Cr3Si-type Mo3Sn, Na substitutional on Sn (Na_Sn), 1-in-8 replacement by PET-OMat-S (machine-learned potential) → substitution energy 3.3 eV
MgScNb2N4 (magnesium scandium niobium nitride) (P2/m), O substitutional on N (O_N) (next to 2 Mg, 3 Nb and 1 Sc), 1-in-16 replacement by r²SCAN+D3(BJ) (remark: doubtful: the cells may differ in a second way, such as a distortion that only some of them made, so their differences needn't come from the stated change) → substitution energy -2.7 eV
intermetallic MoSn2 (I4/mcm), Al substitutional on Sn (Al_Sn), 1-in-16 replacement by DFT-PBEsol → substitution energy 0.3 eV
TiNb10 (C2/m), Ta substituting for Nb (site 1 of 5), 1 in 30 by DFT-r2SCAN → substitution energy 0.0 eV
W2MoVS8 (Imm2), P substituting for S (site 3 of 4), 1 in 16 by r²SCAN+D3(BJ) → substitution energy 2.0 eV
MAX-phase Ti2GaC, Ge substitutional on C (Ge_C), 1-in-8 replacement by DFT (LDA) (remark: doubtful: it includes the strain energy of another functional's geometry) → substitution energy 3.9 eV
intermetallic TaIr2Cu (P4/mmm), Hf substitutional on Ta (Hf_Ta), 1-in-8 replacement by DFT-r2SCAN (remark: doubtful) → substitution energy -1.1 eV
ordered Mg0.25Zn0.75Se (P-43m), Te substitutional on Se (Te_Se), 1-in-16 replacement by DFT-HSE06 (remark: doubtful: it includes the strain energy of another functional's geometry) → substitution energy 0.7 eV
Hf3Zr2C4N (R-3m), S substituting for N, 1 in 4 by r²SCAN+rVV10 → substitution energy 1.7 eV
rhombohedral Bi (R-3m), substitutional Cd (Cd_Bi), 1-in-32 replacement by DFT-PBEsol (remark: doubtful) → substitution energy 0.7 eV
CaV2O5 (calcium vanadium oxide) (Pmmn), Ir substitutional on vanadium (Ir_V), 1-in-8 replacement by DFT (LDA) (remark: doubtful: it includes the strain energy of another functional's geometry) → substitution energy 6.4 eV
intermetallic BaPt2Zn4 (P4_2/mnm), Au substitutional on Pt (Au_Pt), 1-in-8 replacement by DFT-r2SCAN → substitution energy 0.7 eV